DFT results

According to DFT-r2SCAN, an O atom (bonded to 1 In, 1 Ga and 1 Zn; 3.72 Å from the defect) at an O vacancy with one H 3.6 Å away (charge -1; as H on metal; the missing O was bonded to 2 In and 1 Zn; the metals nearest to the vacant site are In at 1.6 Å, In at 2.1 Å, In at 2.2 Å, Zn at 2.6 Å and Zn at 3.1 Å) in In-Ga-Zn oxide (amorphous, 3:1:1 metal atomic ratio) (remark: not checked against measurements; a learned potential made the glass; it may ionize in a larger cell; metals trap two of the electrons, and in HSE06 such forms are almost never as stable as charge +1; without the cell's charged background, about 0.2 eV higher per unit of positive charge; with the core hole its sign may differ) has an initial-state O 1s binding energy relative to the average for oxygen in the defect-free film of -0.49 eV and an initial-state contribution to the O 1s binding energy shift, referenced to the same atom with no defect present of 0.01 eV. At the r²SCAN ΔSCF on r²SCAN+rVV10 geometries level, a C atom (in C5H14OSbSiTe; bonded to 3 H and C) of the adsorbed product of the step O-Sb(OEt)2* + Te(SiMe3)2 → O-Sb(OEt)(Te(SiMe3))* + SiMe3(OEt) (earlier: Sb(OEt)3 binds at O-H and loses OEt as EtOH) on low-cristobalite SiO₂ (101) facet terminated by single silanols at 4.9/nm² (coverage 0.61 per nm²) (remark: not checked against measurements; the product may have lower forms) shows an initial-state part of the C 1s shift (relative to C bonded to 3 H and C in gaseous Sb(OEt)3) of 0.54 eV. At the DFT-r2SCAN level, vacancy-mediated Hf diffusion in IrO₂ (#136) (on Ir's site, paired with a vacancy of Ir, rich limits set by the pure elements or spontaneous vacancies, ignoring other compounds) (remark: this method missed its lab check; a structure wasn't relaxed in its final electronic state; diffusion in real samples may be far faster) shows an Ea for diffusion, equilibrium cv, Ir-rich of 8.67 eV and an Ea for diffusion, equilibrium cv, O-rich of 5.81 eV. At the DFT-r2SCAN level, an O atom (bonded to 2 In and 2 Zn; to 1 In and 2 Zn without the defect; 2.90 Å from the defect) at interstitial H (charge -1; as H on metal; nearest metals Zn at 1.7 Å, In at 1.9 Å, Zn at 2.9 Å, Zn at 3.4 Å and Ga at 3.5 Å) in amorphous In-Ga-Zn oxide (In:Ga:Zn = 2:1:3) (remark: not checked against measurements; a learned potential made the glass; usually not the lowest form at this charge; includes a lasting rearrangement of the glass; without the cell's charged background, about 0.2 eV higher per unit of positive charge; with the core hole its sign may differ) shows an initial-state O 1s binding energy relative to the average for oxygen in the defect-free film of 0.34 eV and an initial-state contribution to the O 1s binding energy shift, referenced to the same atom with no defect present of 0.44 eV.